r²SCAN+D3(BJ) run on ordered Zr0.5Ti0.5SnS4 (P2/m, no. 10), point defect Cl_{S} (next to 2 Sn and 1 Ti), sublattice concentration 1/16 finished: DOS near EF (about ±0.4 eV) = 0.154 states/eV per atom